DFT (PBEsol) predicts that Ge3Sn2SiN8 (Pm) has an energy of mixing from Ge3Si3N8 and Ge3Sn3N8 in the Pm structure of 12.97 meV/atom. PBE+D2 gives Ge3SnSi2N8 (Pm) (remark: doubtful: it includes the strain energy of another functional's geometry) an energy of mixing from Ge3Si3N8 and Ge3Sn3N8 in the Pm structure of 32.04 meV/atom.